DFT results

PBEsol gives a sheet of Bi3SbSe6 (-1% uniaxial strain in its plane, at right angles to a shortest lattice vector) a lateral strain ε_lat (in-plane) of 0.269 %.

LDA gives a 2D sheet of HfSSe (+1.6% uniaxial strain along a shortest lattice vector) a lateral strain ε_lat (in-plane) of -0.300 %.